Computed values

We ran r²SCAN+U on SrCa2CoF8 (strontium calcium cobalt fluoride) [P2/m] and found that its mean Bader basin volume (Sr) is 15.5 Å³, its mean Bader basin volume (Ca) is 11.4 Å³, its mean Bader basin volume (Co) is 10.0 Å³ and its mean Bader basin volume (F) is 13.9 Å³.
We ran r2SCAN on MoMn2B4 (molybdenum manganese boride) [Immm] and found that its mean Bader basin volume (Mo) is 11.1 Å³, its mean Bader basin volume (Mn) is 9.1 Å³ and its mean Bader basin volume (B) is 7.6 Å³.
We ran r²SCAN+rVV10 on Rb2BeBr4 (rubidium beryllium bromide) [P2_1/m] and found that its mean Bader basin volume (Rb) is 28.4 Å³, its mean Bader basin volume (Be) is 2.1 Å³ and its mean Bader basin volume (Br) is 40.9 Å³.
We ran r²SCAN+rVV10 on RbK2CdCl5 (rubidium potassium cadmium chloride) [Immm] and found that its mean Bader basin volume (Rb) is 30.7 Å³, its mean Bader basin volume (K) is 21.4 Å³, its mean Bader basin volume (Cd) is 15.1 Å³ and its mean Bader basin volume (Cl) is 34.2 Å³.
We ran r2SCAN on intermetallic SrCaAu4 [Immm] and found that its mean Bader basin volume (Sr) is 18.6 Å³, its mean Bader basin volume (Ca) is 13.9 Å³ and its mean Bader basin volume (Au) is 27.9 Å³.
When Sr2ScAsO6 [Fm-3m] is calculated with r2SCAN, the mean Bader basin volume (Sr) is 15.5 Å³, the mean Bader basin volume (Sc) is 8.0 Å³, the mean Bader basin volume (As) is 5.7 Å³ and the mean Bader basin volume (O) is 12.4 Å³.
When intermetallic SrCu2Ga3 [Cmcm] is calculated with r2SCAN, the mean Bader basin volume (Sr) is 19.5 Å³, the mean Bader basin volume (Cu) is 15.2 Å³ and the mean Bader basin volume (Ga) is 19.1 Å³.
When ScRhCuSi2 (scandium rhodium copper silicide) [I-4m2] is calculated with r2SCAN, the mean Bader basin volume (Sc) is 11.3 Å³, the mean Bader basin volume (Rh) is 19.4 Å³, the mean Bader basin volume (Cu) is 12.9 Å³ and the mean Bader basin volume (Si) is 15.6 Å³.
We ran r²SCAN+U on Cs2SrCo3F12 (cesium strontium cobalt fluoride) [C2/m] and found that its mean Bader basin volume (Cs) is 36.1 Å³, its mean Bader basin volume (Sr) is 16.6 Å³, its mean Bader basin volume (Co) is 7.9 Å³ and its mean Bader basin volume (F) is 14.8 Å³.
When β-Li3O4P is calculated with r2SCAN, the mean Bader basin volume (Li) is 3.0 Å³, the mean Bader basin volume (P) is 2.8 Å³ and the mean Bader basin volume (O) is 16.2 Å³.
We ran r2SCAN on Tl2ScInO6 (thallium scandium indium oxide) [R3] and found that its mean Bader basin volume (Tl) is 16.3 Å³, its mean Bader basin volume (Sc) is 8.5 Å³, its mean Bader basin volume (In) is 11.6 Å³ and its mean Bader basin volume (O) is 13.2 Å³.
We ran r²SCAN+U on B2MnO6Sr2 [R-3m] and found that its mean Bader basin volume (Sr) is 16.4 Å³, its mean Bader basin volume (Mn) is 9.7 Å³, its mean Bader basin volume (B) is 1.6 Å³ and its mean Bader basin volume (O) is 14.2 Å³.
When LaSbSe [P4/nmm] is calculated with r²SCAN+rVV10, the mean Bader basin volume (La) is 21.8 Å³, the mean Bader basin volume (Sb) is 30.3 Å³ and the mean Bader basin volume (Se) is 31.6 Å³.
When PtGe (platinum germanide) [C2/m] is calculated with r2SCAN, the mean Bader basin volume (Pt) is 19.9 Å³ and the mean Bader basin volume (Ge) is 14.1 Å³.
We ran r²SCAN+rVV10 on C8H5ClIN3 [Pna2_1] and found that its mean Bader basin volume (C) is 10.4 Å³, its mean Bader basin volume (H) is 6.8 Å³, its mean Bader basin volume (N) is 12.7 Å³, its mean Bader basin volume (I) is 44.1 Å³ and its mean Bader basin volume (Cl) is 30.3 Å³.
We ran r2SCAN on intermetallic W2Mo5Cr [P2/m] and found that its mean Bader basin volume (W) is 16.9 Å³, its mean Bader basin volume (Mo) is 15.4 Å³ and its mean Bader basin volume (Cr) is 11.6 Å³.
When intermetallic YNiAl4 [Cmcm] is calculated with r2SCAN, the mean Bader basin volume (Y) is 15.8 Å³, the mean Bader basin volume (Ni) is 28.0 Å³ and the mean Bader basin volume (Al) is 14.6 Å³.
We ran r2SCAN on intermetallic CaMg6Ni6 [Immm] and found that its mean Bader basin volume (Ca) is 13.8 Å³, its mean Bader basin volume (Mg) is 7.0 Å³ and its mean Bader basin volume (Ni) is 24.0 Å³.
We ran r2SCAN on Sc2GaC [P63/mmc] and found that its mean Bader basin volume (Sc) is 10.9 Å³, its mean Bader basin volume (Ga) is 29.7 Å³ and its mean Bader basin volume (C) is 17.4 Å³.
We ran r2SCAN on Rh5Sn3 [Pbam] and found that its mean Bader basin volume (Rh) is 16.6 Å³ and its mean Bader basin volume (Sn) is 14.9 Å³.
When intermetallic Zr2FePd9 [P4/mmm] is calculated with r2SCAN, the mean Bader basin volume (Zr) is 12.3 Å³, the mean Bader basin volume (Fe) is 11.3 Å³ and the mean Bader basin volume (Pd) is 16.6 Å³.
When C14H14Cl2CuN2O2 [P-1] is calculated with r²SCAN+rVV10, the mean Bader basin volume (N) is 11.6 Å³, the mean Bader basin volume (H) is 5.9 Å³, the mean Bader basin volume (Cu) is 10.0 Å³, the mean Bader basin volume (C) is 10.0 Å³, the mean Bader basin volume (O) is 16.3 Å³ and the mean Bader basin volume (Cl) is 32.0 Å³.
When intermetallic MnCuAu4 [P4/mmm] is calculated with r2SCAN, the mean Bader basin volume (Mn) is 10.7 Å³, the mean Bader basin volume (Cu) is 11.2 Å³ and the mean Bader basin volume (Au) is 18.9 Å³.
When Zr3NbSb (zirconium niobium antimonide) [C2/m] is calculated with r2SCAN, the mean Bader basin volume (Zr) is 18.9 Å³, the mean Bader basin volume (Nb) is 23.3 Å³ and the mean Bader basin volume (Sb) is 28.3 Å³.